{"compound": "(0 0 1) La₅PSe₄ surface", "space_group": "No. 139", "system": "15.0 Å thick", "method": "r2SCAN+rVV10", "electronic density of states near the Fermi level (within about 0.2 eV) [states/eV per atom]": 0.481}
{"compound": "(0 0 1) Ca₂CdO₃ surface", "space_group": "No. 71", "system": "5.0 Å thick", "method": "HSE06 hybrid DFT", "calculated band gap [eV]": 1.75}
{"compound": "CaO2", "space_group": "Immm", "system": "(001) surface, 9.1 Å film", "method": "HSE06 hybrid DFT", "calculated minimum vertical band gap [eV]": 4.091}
{"compound": "(1 0 0) H₃NaO₃Zn surface", "space_group": "No. 106", "system": "10.7 Å thick", "method": "r2SCAN meta-GGA", "E_vac − E_VBM [eV]": 5.78}
{"compound": "Hf₄N₄Sc", "space_group": "No. 87", "method": "r2SCAN meta-GGA", "atomic volume [A^3/atom]": 12.9}
{"compound": "CoSn₂ (cobalt distannide)", "space_group": "No. 140", "system": "(1 0 1) surface plane, 4.1 Å thick", "method": "r2SCAN+rVV10", "electronic density of states near the Fermi level (within about 0.2 eV) [states/eV per atom]": 0.447, "spin polarization P close to the Fermi level [%]": -9.64, "max. atomic spin moment m_s [μB]": 1.409}
{"compound": "Pt₄S₃Se₅", "system": "substitutional N impurity at the Se site (site 4 of 5) in a sheet, x_N = 20%", "method": "DFT-LDA", "calculated width of the largest electronic gap close to E_F [eV]": 0.529, "calculated E_gap (HOMO-LUMO) [eV]": 0.000}
{"compound": "(1 1 0) GaMn₂Zn surface", "space_group": "No. 225", "system": "4.1 Å thick", "method": "r2SCAN+rVV10", "electronic density of states near the Fermi level (within about 0.2 eV) [states/eV per atom]": 0.594, "max. atomic spin moment m_s [μB]": 4.103}
{"compound": "Co₃Ti", "space_group": "No. 194", "method": "DFT (PBEsol)", "total magnetic moment per atom [μB/atom]": 0.69}
{"compound": "CrH₆Rb₃", "space_group": "No. 225", "system": "substitutional Sr impurity at the Rb site (12-fold site), 1/12 substitution", "method": "DSH", "max. atomic spin moment m_s [μB]": 3.151}
{"compound": "Au5Cu2", "space_group": "C2/c", "system": "(001) surface, 3.6 Å film", "method": "HSE06 hybrid DFT", "remark": "doubtful: it includes the strain energy of another functional's geometry", "γ_surf [J/m2]": 1.08}
{"compound": "Ga₃In₅S₄Se₄", "space_group": "No. 1", "system": "neutral S on the Se site (site 3 of 4), 32-atom supercell, referenced to the pure elements", "method": "DFT-LDA", "remark": "doubtful: it includes the strain energy of another functional's geometry", "defect formation energy [eV]": -0.28}
{"compound": "SrHgO2", "space_group": "R-3m", "system": "neutral Sr vacancy, 28-atom cell, from the pure elements", "method": "DFT (PBEsol)", "defect formation energy [eV]": 9.44}
{"compound": "Sb₂SiV₄", "space_group": "No. 140", "method": "r2SCAN meta-GGA", "atomic volume [A^3/atom]": 16.1}
{"compound": "AgFe₂S₃", "system": "(001) slab, thickness ≈ 11 Å, Se substituted for the outermost S", "method": "DFT (PBEsol)", "remark": "doubtful", "total magnetic moment per atom [μB/atom]": 0.35}
{"compound": "HfPd₅Sc₄", "space_group": "No. 123", "method": "HSE06 hybrid DFT", "remark": "doubtful: it includes the strain energy of another functional's geometry", "formation enthalpy [eV per atom]": -0.99}